## Pd15CuIn4 (P4/mmm), neutral Pd vacancy (site 5 of 6), 40-atom cell
DFT (r2SCAN) results
average outward displacement of the defect's nearest neighbors: -0.051 Å
max. displacement of host atoms: 0.156 Å

## tetragonal RhCo₅Pt₂ (I4/mmm, tetragonal), Pt_{Co}⁰ (next to 8 Co and 4 Pt), 32-atom simulation cell
DFT (PBEsol) results
average outward displacement of the defect's nearest neighbors: 0.057 Å
max. displacement of host atoms: 0.062 Å